First-principles data

With r2SCAN on r2SCAN+rVV10 geometries, we obtain for a surface Al atom (bonded to 3 O, and to Ru of the adsorbate; 0.5 Å above the adsorbate-free surface's top heavy atom) beside intact adsorbed RuCp2 on bare α-Al2O3(0001) (coverage 0.73 per nm²) an atoms-in-molecules (AIM) charge on Al in the ground state of 2.41 e and a final-state Bader charge of Al, including the core-hole charge of 2.46 e.